Computed values

- Cr1 Ge1 O4(100) surface (I41md), 9.3 Å thick film: HSE03 (remark: doubtful) electron affinity χ 6.5 eV
- ordered HfTa0.5Nb0.5Ge (Immm), scandium at the hafnium position (Sc_Hf), 1/10 substitution: r2SCAN meta-GGA ΔE_sub 0.0 eV